SnZrS₂ (P6₃/mmc, hexagonal) by r²SCAN → magnitude of the Zr spin magnetic moment with spin-orbit coupling 0.31 μ_B, total spin moment M_spin with spin–orbit coupling (SOC) 0.77 μB per formula unit
Y₃Ge₂S (Immm, orthorhombic) by r²SCAN → average QTAIM charge of Y 1.73 e, average QTAIM charge of Ge -1.83 e, average QTAIM charge of S -1.54 e
GaZnLa₂ (P4/mmm, tetragonal) by r²SCAN → bulk modulus K 50 GPa
Ga₂Ag₇Ba₂ (C2/m, monoclinic) by r²SCAN → L* (CIELAB colour) 85, color coordinate a* -2, b* (CIELAB color) 4, C* (CIELAB color) 5
Ru₄ScB₄ (I4₁/acd, tetragonal) by r²SCAN → density of states at the Fermi energy 0.80 per eV per atom
Sn₃Pt₁₂Mn (P4/mmm, tetragonal) by r²SCAN → volume magnetization μ_0M 0.24 T, spin polarization at E_F 6 %
AlNiFeTa (F4̄3m, cubic) by r²SCAN → modulus of rigidity 105 GPa, Young's modulus of elasticity 269 GPa, negative ratio of transverse to axial strain 0.28, theoretical density 10.2 g/cm³, bulk modulus B 203 GPa, universal elastic anisotropy index 0.38
NiTa2O6 (P42/mnm) by r2SCAN+U → absolute value of the nuclear quadrupole coupling constant of tantalum 677 MHz, highest Ta NQR frequency 132 MHz
FeRb₂F₅ (Pnma, orthorhombic) by r2SCAN+U → pressure derivative of the band gap -7.9 meV/GPa, theoretical ∂E_g/∂(ln V) 0.29 eV, theoretical a_V (lowest direct gap) 0.33 eV, normalized volume derivative of the magnetic moment, (V/M)(dM/dV) 0.01, bulk modulus B 36.4 GPa
mullite-type Al₄Bi₂O₉ by GW (G0W0@r2SCAN) → theoretical VBM–CBM gap 4.87 eV
Mg2Pd8Ga (C2/m) by r²SCAN → average interband ε₂ between 800 and 2500 nm 40
InNpSnCl6 (P-31c) by r2SCAN+rVV10 → volume 32.6 Å³/atom
HfY₃P₄ (Cmmm, orthorhombic) by r²SCAN → real part of the dielectric constant at a wavelength of 633 nm 9.2, imaginary permittivity ε″ at 633 nm 7.4
PrTl₃S₃ (P2₁/m, monoclinic) by r2SCAN+rVV10 → E_f -1.13 eV atom⁻¹
InZr (P4/mmm, tetragonal) by r²SCAN → 4d orbital population per Zr atom (occupied states) 3.1, band center ε_4d − E_F of occupied Zr states -1.57 eV, 5s orbital population per In atom (occupied states) 1.1, band center ε_5s − E_F of occupied In states -6.16 eV, 5p orbital population per In atom (occupied states) 2.3, band center ε_5p − E_F of occupied In states -2.78 eV
Cr₂InKO₈ (R3̄, rhombohedral) by r²SCAN → bandgap (r2SCAN, SOC not included) 2.94 eV